First-principles data

- NaAg2BiBr6 (space group R3), Zn substituting for Na, 1 in 4: WC (remark: doubtful: it includes the strain energy of another functional's geometry) substitution energy 3.10 eV